potassium metaarsenate (#60); DFT-r2SCAN; crystallographic density Dx 3.36 g/cc; energy above the convex hull of competing phases -24 meV per atom; cohesive energy per atom 4.12 eV per atom
NaMn2SbPo (I41md); DFT-r2SCAN; net magnetic moment μ 0.00 Bohr magnetons per atom
TaYb3NaO6 (#167), without spin polarization; r²SCANh; formation enthalpy -3.05 eV per atom
NiRb2O3 (#63); r²SCAN+rVV10; crystallographic density Dx 4.04 g/cc; cohesive energy per atom 3.71 eV per atom
TaAu2RbTe4 (#3); DFT-HSE06; theoretical energy gap 1.23 eV
BeNaSbF6 (#4); DFT-HSE06; theoretical direct band gap 6.97 eV
Mn2NaF6 (#2); DFT-PBE; formation enthalpy -2.46 eV per atom
SnAuF8 (#12); DFT-PBE; crystallographic density Dx 4.76 g/cc; energy above the convex hull of competing phases 58 meV per atom; cohesive energy per atom 3.12 eV per atom
Al2BeGeO6 (#31); DFT-r2SCAN; bulk modulus B0 222 GPa
lithium tetrafluoroaurate (#112); DFT-r2SCAN; crystallographic density Dx 4.13 g/cc; cohesive energy per atom 3.23 eV per atom
BeLu2Se4 (#227); r²SCAN+rVV10; formation enthalpy -1.67 eV per atom
Zn2Cu3Ca4P5 (#194); DFT-r2SCAN; shear elastic modulus 55 GPa; Young's modulus 134 GPa
Ac2O2Te (#164); DFT-r2SCAN; formation enthalpy -3.17 eV per atom
RhGe5P3 (P1); DFT-r2SCAN; formation enthalpy -0.22 eV per atom
Fe2Co3Ca2O10 (#5); DFT-r2SCAN; net magnetic moment μ 0.18 Bohr magnetons per atom
Ga3Gd (#194); DFT-r2SCAN; net magnetic moment μ 0.00 Bohr magnetons per atom